## Pb8S3Se3Te2 (space group Pm), substitutional In on the Pb site (InPb) (site 1 of 8), 1 out of 16
r²SCAN results
calculated largest gap near EF: 0.362 eV
calculated energy gap between occupied and unoccupied states: 0.000 eV

## MgHfNi2Bi2 (space group I-42d), (110) surface, 6.5 Å film
HISS results
calculated smallest direct gap: 0.218 eV

## MgSc6Ir5 (space group Immm)
SevenNet-0 (machine-learned potential) results
bulk modulus B0: 138 GPa

## CuCoNiO4 (space group Imma), neutral Cu-site vacancy (VCu), 28 atoms/cell
SCAN+rVV10 results
total spin moment per cell: 1 μB
largest local spin magnetic moment μ_spin: 0.740 μB

## ErFe2Si2 (space group I4/mmm)
PBEsol+SOC results
DOS near EF (about ±0.2 eV): 2.058 states/eV per atom
largest local spin magnetic moment μ_spin: 2.443 μB
magnitude of the largest atomic orbital magnetic moment: 3.284 μB

## (11-20) Ca3STe2 surface (space group P-3m1), thickness t = 8.6 Å
LDA results
remark: doubtful: it includes the strain energy of another functional's geometry
surface energy σ: 0.78 J/m2

## (110) Ag2Cu3 surface (space group P4/mmm), thickness t = 7.9 Å
EAM (force field) results
surface energy σ: 1.11 J/m2

## ScAuZnAl (space group F-43m), (110) surface, 6.8 Å film
HSE results
remark: doubtful: it includes the strain energy of another functional's geometry
surface energy σ: 1.12 J/m2